Formula  Symmetry  Theory  Computed minimum vertical band gap [eV]
SnPtS₄  #164  r2SCAN+rVV10  1.680